According to DD-RSH-CAM, a Mo-on-Zn substitution (Mo_Zn) in ordered Mg0.25Zn0.75Se (space group P-43m) (alloy with ordered site occupancies) (remark: less sure for a partly filled d or f shell) has a transition level above valence band (+2/+1) of 1.03 eV, a transition level below conduction band (+2/+1) of 2.35 eV, a transition level above valence band (+1/0) of 1.86 eV, a transition level below conduction band (+1/0) of 1.51 eV, a transition level above valence band (0/-1) of 2.90 eV and a transition level below conduction band (0/-1) of 0.47 eV.

At the r2SCAN with HSE06 band edges + a hydrogenic model with r2SCAN's band mass level, a Br-on-Se substitution (Br_Se) in ordered ZnSe0.25S0.75 (space group P-43m) (alloy with ordered site occupancies) (remark: the host's gap may be too narrow; this method missed its lab check) shows a transition level above valence band (+1/0) of 3.00 eV and a transition level below conduction band (+1/0) of 0.03 eV.

At the hybrid DFT (HSE06) level, a Zr-on-In substitution (Zr_In) in ordered In0.25Al0.75P (space group P-43m) (alloy with ordered site occupancies) (remark: less sure for a partly filled d or f shell; the host's gap may be too narrow; this method missed its lab check) shows a transition level above valence band (+1/0) of 1.71 eV and a transition level below conduction band (+1/0) of 0.70 eV.

At the hybrid DFT (HSE06) level, P on C's site next to interstitial C in 4H-SiC (space group P63mc) (on the hexagonal site of C, net spin 0 μB at charge +3 and 1 μB at charge +2, in a metastable form at charge +2) (remark: it has rearranged away from the named sites; the pair isn't bound at some charges) shows a transition level above valence band (+3/+2) of 1.71 eV and a transition level below conduction band (+3/+2) of 1.43 eV.

At the DFT (r2SCAN) level, one excess Ti atom in hydrogenated a-SiCN at 39 at.% H (cell average, taking the minimum-energy configuration from each cell) (remark: not checked against measurements; the glass is a bond-switching model; inside a band) shows a transition level above valence band (+3/+2) of -0.47 eV.

According to HISS, Au on Si's site next to Ge on Si's site in diamond cubic Si (space group Fd-3m) (net spin 3 μB at charge 0 and 2 μB at charge -1, in a metastable form at charge -1) (remark: the spin is unsure; the pair isn't bound at some charges; this method missed its lab check) has a transition level above valence band (0/-1) of 0.95 eV and a transition level below conduction band (0/-1) of 0.47 eV.

At the DFT (r2SCAN) level, a Be-on-Ga substitution complexed with a B-on-Ga substitution (Be_Ga–B_Ga) in wurtzite GaN (minimum-energy configuration at every charge state) (remark: the pair may not be bound; not checked against measurements) shows a transition level above valence band (0/-1) of 0.40 eV, a pressure coefficient of the transition level's height above the valence band (0/-1) of -24 meV/GPa and a pressure coefficient of the transition level's depth below the conduction band (0/-1) of 59 meV/GPa.

At the r2SCAN+rVV10 with HSE06 band edges + a hydrogenic model with r2SCAN's band mass level, B on Cd's site in zinc-blende CdTe (space group F-43m) (remark: spin-orbit coupling matters here, and is left out; this method missed its lab check) shows a transition level above valence band (+1/0) of 1.56 eV and a transition level below conduction band (+1/0) of 0.01 eV.